r²SCAN+rVV10//rev-vdW-DF2 run on the reaction MoHOF3* + H* → MoOF3* + H2* on Mo(110) (remark: this method puts whole depositions too far uphill) finished: ΔE_rxn (species adsorbed separately) = 0.45 eV
r²SCAN on r²SCAN+rVV10 geometries run on phosphosilicate glass with one P to eight Si (modelled as Si32P4O74), reaction Si-O + H2O → Si-OH + H-O of one molecule with one Si-O bond, at one 1.62 Å bond picked as typical, with the attacked Si bonded to 4 O, and the leaving O to 2 Si at an angle of 148° to the bond (remark: the same calculation in r2SCAN+rVV10 missed its lab check on reaction energies; the glass is a bond-switching model) finished: reaction energy relative to the gas-phase molecule and the pristine glass (negative = exothermic) = 0.62 eV
r²SCAN+rVV10//rev-vdW-DF2 run on reaction SiO* → O* + Si* on Mo/Si-terminated tetragonal MoSi2(110) (remark: not checked against measurements) finished: ΔE_rxn (species adsorbed separately) = -0.59 eV
HSE06-D3(BJ)//r²SCAN+rVV10 run on a-HfO2 (6.7 OH/nm²), reaction C5H7O2* + H2 → Hacac + H* at a full inhibitor layer of acetylacetone (enol) (bound by Hacac + OH* → C5H7O2* + H2O; 3.3 per nm²), 1.19 nm² cell (remark: r2SCAN+rVV10 missed its lab check on layers' densities and losses; one patch of a glass that a learned potential made) finished: E(separated products) − E(separated reactants) = 2.35 eV
rev-vdW-DF2 run on *CH3CH(CH)NCHCNC(CH2)CH2 + *O → *CH3CH(C)NCHCNC(CH2)CH2 + *OH on Ni(111) (remark: not checked against measurements) finished: ΔE_rxn (species adsorbed separately) = 0.08 eV
optB88-vdW//rev-vdW-DF2 run on decomposition of adsorbed W(CO)6 to adsorbed W(CO)5 and adsorbed CO on the W(110) surface (remark: this method puts whole depositions too far uphill) finished: ΔE_rxn (species adsorbed separately) = -5.25 eV
rev-vdW-DF2 run on reaction CH2OH* → CH2* + OH* on Ru/Si-terminated CsCl-type RuSi(110) (remark: not checked against measurements) finished: ΔE_rxn (species adsorbed separately) = -0.46 eV
optB88-vdW//r²SCAN+rVV10 run on AlN(0001) slab in which three of every four top aluminum atoms carry NH2 and the fourth carries NH3, reaction N-H* + MoOF4 → N-MoOF3* + HF, 1.00 nm² cell (remark: not checked against measurements; other bonds change too; the polar slab has an unscreened field) finished: reaction energy from the separated reactants to the adsorbed products = -1.33 eV, E(separated products) − E(separated reactants) = -0.63 eV, energy required to desorb the gaseous product = 0.70 eV
r²SCAN+rVV10//rev-vdW-DF2 run on formation of RuO* and chd* from RuO(chd)* on the Ru(10-11) facet, chd: 1,3-cyclohexadiene (remark: this method puts whole depositions too far uphill) finished: ΔE_rxn (species adsorbed separately) = -0.27 eV
r²SCAN+rVV10//rev-vdW-DF2 run on the reaction cyclo[CH(SiI3)CHCHCHCH]* → cyclo[CH(SiI2)CHCHCHCH]* + I* on Si-terminated C54-TiSi2(111) (remark: not checked against measurements) finished: ΔE_rxn (species adsorbed separately) = -0.90 eV
RPBE//rev-vdW-DF2 run on reaction Rh(EtCp)(CO)2* + O* → Rh(CO)2* + cyclo[C(CH2CH3)(O)CHCHCHCH]* on Rh(111) (remark: this method puts whole depositions too far uphill) finished: ΔE_rxn (species adsorbed separately) = 0.72 eV
optB88-vdW//rev-vdW-DF2 run on SiH2OCH3* → CH3O* + SiH2* on the Si-terminated ZrSi2(021) surface (c < a < b) (remark: not checked against measurements) finished: ΔE_rxn (species adsorbed separately) = -0.32 eV